Simulation summary

With scalar-relativistic r²SCAN, we obtain for the isolated neutral C–Sb diatomic system (lowest-energy electronic state found) a highest occupied molecular orbital energy at a separation of 1.8 Å of -6.45 eV. With scalar-relativistic r²SCAN, we obtain for the isolated neutral Cd–Sb diatomic system (lowest-energy electronic state found) a highest occupied molecular orbital energy at a separation of 0.8 Å of -1.51 eV, a highest occupied molecular orbital energy at a separation of 0.9 Å of -1.40 eV, a highest occupied molecular orbital energy at a separation of 1 Å of -4.50 eV, a highest occupied molecular orbital energy at a separation of 1.1 Å of -6.48 eV, a highest occupied molecular orbital energy at a separation of 1.2 Å of -6.00 eV and a highest occupied molecular orbital energy at a separation of 1.3 Å of -5.83 eV. Calculations on the isolated neutral Li–Sc diatomic system (lowest-energy electronic state found) with scalar-relativistic r²SCAN yield a highest occupied molecular orbital energy at a separation of 0.07 Å of -3.66 eV, a highest occupied molecular orbital energy at a separation of 0.1 Å of -3.83 eV, a highest occupied molecular orbital energy at a separation of 0.125 Å of -3.30 eV, a highest occupied molecular orbital energy at a separation of 0.15 Å of -2.80 eV, a highest occupied molecular orbital energy at a separation of 0.2 Å of -2.96 eV and a highest occupied molecular orbital energy at a separation of 0.25 Å of -3.33 eV. With scalar-relativistic r²SCAN, we obtain for the isolated neutral Lu–Au diatomic system (lowest-energy electronic state found) a highest occupied molecular orbital energy at a separation of 1 Å of -4.24 eV, a highest occupied molecular orbital energy at a separation of 1.1 Å of -4.09 eV, a highest occupied molecular orbital energy at a separation of 1.2 Å of -3.93 eV, a highest occupied molecular orbital energy at a separation of 1.3 Å of -3.74 eV, a highest occupied molecular orbital energy at a separation of 1.4 Å of -3.83 eV and a highest occupied molecular orbital energy at a separation of 1.5 Å of -3.57 eV. With scalar-relativistic r²SCAN, we obtain for the isolated neutral Ni–Te diatomic system (lowest-energy electronic state found) a highest occupied molecular orbital energy at a separation of 0.7 Å of -6.93 eV, a highest occupied molecular orbital energy at a separation of 0.8 Å of -6.47 eV, a highest occupied molecular orbital energy at a separation of 0.9 Å of -6.82 eV, a highest occupied molecular orbital energy at a separation of 1 Å of -6.05 eV, a highest occupied molecular orbital energy at a separation of 1.1 Å of -5.66 eV and a highest occupied molecular orbital energy at a separation of 1.2 Å of -5.29 eV. With scalar-relativistic r²SCAN, we obtain for an isolated pair of neutral P and Zr atoms (lowest electronic state found) a highest occupied molecular orbital energy at a separation of 0.2 Å of -2.71 eV, a highest occupied molecular orbital energy at a separation of 0.25 Å of -2.68 eV, a highest occupied molecular orbital energy at a separation of 0.3 Å of -2.61 eV, a highest occupied molecular orbital energy at a separation of 0.35 Å of -2.61 eV, a highest occupied molecular orbital energy at a separation of 0.4 Å of -2.67 eV and a highest occupied molecular orbital energy at a separation of 0.45 Å of -3.98 eV. Calculations on an isolated pair of neutral O and Tc atoms (lowest electronic state found) with scalar-relativistic r²SCAN yield a highest occupied molecular orbital energy at a separation of 0.45 Å of -3.08 eV, a highest occupied molecular orbital energy at a separation of 0.5 Å of -2.97 eV, a highest occupied molecular orbital energy at a separation of 0.6 Å of -2.88 eV, a highest occupied molecular orbital energy at a separation of 0.7 Å of -3.05 eV, a highest occupied molecular orbital energy at a separation of 0.8 Å of -3.19 eV and a highest occupied molecular orbital energy at a separation of 0.9 Å of -3.37 eV. Calculations on the isolated neutral Na–Mg diatomic system (lowest-energy electronic state found) with scalar-relativistic r²SCAN yield a highest occupied molecular orbital energy at a separation of 0.35 Å of -6.70 eV, a highest occupied molecular orbital energy at a separation of 0.4 Å of -6.13 eV, a highest occupied molecular orbital energy at a separation of 0.45 Å of -5.64 eV, a highest occupied molecular orbital energy at a separation of 0.5 Å of -5.25 eV, a highest occupied molecular orbital energy at a separation of 0.6 Å of -4.94 eV and a highest occupied molecular orbital energy at a separation of 0.7 Å of -3.82 eV. Calculations on the isolated neutral Li–Xe diatomic system (lowest-energy electronic state found) with scalar-relativistic r²SCAN yield a highest occupied molecular orbital energy at a separation of 2.4 Å of -2.61 eV, a highest occupied molecular orbital energy at a separation of 2.6 Å of -2.68 eV, a highest occupied molecular orbital energy at a separation of 2.8 Å of -2.77 eV, a highest occupied molecular orbital energy at a separation of 3 Å of -2.86 eV, a highest occupied molecular orbital energy at a separation of 3.25 Å of -2.98 eV and a highest occupied molecular orbital energy at a separation of 3.5 Å of -3.07 eV. With scalar-relativistic r²SCAN, we obtain for an isolated pair of neutral Cs and Lu atoms (lowest electronic state found) a highest occupied molecular orbital energy at a separation of 0.9 Å of -3.74 eV, a highest occupied molecular orbital energy at a separation of 1 Å of -3.96 eV, a highest occupied molecular orbital energy at a separation of 1.1 Å of -4.11 eV, a highest occupied molecular orbital energy at a separation of 1.2 Å of -3.19 eV, a highest occupied molecular orbital energy at a separation of 1.3 Å of -3.02 eV and a highest occupied molecular orbital energy at a separation of 1.4 Å of -3.39 eV. Calculations on the isolated neutral Mg–Xe diatomic system (lowest-energy electronic state found) with scalar-relativistic r²SCAN yield a highest occupied molecular orbital energy at a separation of 0.5 Å of -2.77 eV, a highest occupied molecular orbital energy at a separation of 0.6 Å of -3.57 eV, a highest occupied molecular orbital energy at a separation of 0.7 Å of -3.05 eV, a highest occupied molecular orbital energy at a separation of 0.8 Å of -2.99 eV, a highest occupied molecular orbital energy at a separation of 0.9 Å of -2.98 eV and a highest occupied molecular orbital energy at a separation of 1 Å of -2.98 eV. Calculations on the isolated neutral Ar–Cr diatomic system (lowest-energy electronic state found) with scalar-relativistic r²SCAN yield a highest occupied molecular orbital energy at a separation of 0.5 Å of -5.78 eV, a highest occupied molecular orbital energy at a separation of 0.6 Å of -6.44 eV, a highest occupied molecular orbital energy at a separation of 0.7 Å of -5.27 eV, a highest occupied molecular orbital energy at a separation of 0.8 Å of -5.45 eV, a highest occupied molecular orbital energy at a separation of 0.9 Å of -4.01 eV and a highest occupied molecular orbital energy at a separation of 1 Å of -4.06 eV.